DFT results

Q: What does r²SCAN give for ordered Sr0.5Ca0.5Y (P4mm)?
A: The nearest neighbours (Y–Y) is 3.49 Å, the nearest neighbours (Ca–Y) is 3.74 Å and the nearest neighbours (Sr–Sr) is 3.86 Å.